Compound  Space group  Case  Theory  Remark  Temperature of complete disorder from a cluster expansion fitted to a machine-learned potential and scaled to DFT [K]
CuPd₈Sb₂  #71  pair: Cu Pd  PET-MAD scaled to r2SCAN, in a cluster expansion on structures that the potential relaxed and DFT didn't  or higher  4000